When the reaction O-H* + CoCp2 → O-Co(C5H5)* + CpH (CoCp2 = bis(cyclopentadienyl)cobalt) at a full inhibitor layer of acetic acid (bound by AcOH + OH* → C2H3O2* + H2O; 3.4 per nm²), less one molecule per cell, on a-SiO$_2$ slab with 4.1 surface OH per nm² (A = 1.45 nm² per cell) is calculated with HSE06-D3(BJ)//r²SCAN+rVV10 (remark: not checked against measurements; one patch of a glass that a learned potential made; the slab has a lower form), the transition-state energy relative to the separated reactants is 0.94 eV, the reaction barrier from the adsorbed state is 1.61 eV, the change in transition-state energy due to the inhibitor (inhibited − uninhibited, most favorable site on each) is 0.80 eV and the ΔE$_r$ for forming the adsorbed products from the non-interacting reactants is 0.10 eV.
When the reaction Ru(tmm)(CO)3 → C7H5O3Ru* + H* (by C-H scission; Ru(tmm)(CO)3 = tricarbonyl(trimethylenemethane)ruthenium) at a full inhibitor layer of ethanol (bound by EtOH → C2H5O* + ½ H2; 5.7 per nm²), less one molecule per cell, on clean Ru(0001) (A = 1.57 nm² per cell) is calculated with optB88-vdW//r²SCAN+rVV10 (remark: not checked against measurements; the inhibitors move aside, over an unknown barrier), the transition-state energy relative to the separated reactants is 0.40 eV, the reaction barrier from the adsorbed state is 0.93 eV and the change in transition-state energy due to the inhibitor (inhibited − uninhibited, most favorable site on each) is 3.13 eV.
We ran HSE06-D3(BJ)//r²SCAN+rVV10 on the reaction [C5H7O2]* + HfCl4 → Cl* + [C5H7O2]HfCl3 at a full inhibitor layer of acetylacetone (enol) (bound by Hacac + NH2* → C5H7O2* + NH3; 3.4 per nm²) on amorphous Si3N4 with 4.3 NH2 and 4.3 NH per nm² (1.16 nm² cell) (remark: not checked against measurements; its edge-sharing tetrahedra may be unusually reactive; one patch of a glass that a learned potential made; the slab has a lower form) and found that its transition-state energy relative to the separated reactants is 1.83 eV, its reaction barrier from the adsorbed state is 3.31 eV, its ΔE$_r$ for forming the adsorbed products from the non-interacting reactants is -1.84 eV and its overall energy change of reaction from isolated reactants to isolated products is -0.50 eV.